Computed values

Formula  Space group  Case  Functional  Density of states within about 0.2 eV of the Fermi energy [states/eV per atom]
BaCdPt  P4/nmm  +2.4% biaxial strain in the (001) plane, other dimensions held  OFR2  0.288